First-principles data

At the r²SCAN level, Ti2NiN in Cmcm shows a unscreened plasma energy of free electrons of 3.57 eV, a least unscreened plasma energy over polarisations of 3.24 eV, a lowest plasmon of 13.48 eV, a sunlight absorbed by an opaque piece of 43 %, a daylight through a 10 nm film of 19 % and a width of hyperbolic range of 0.00 eV.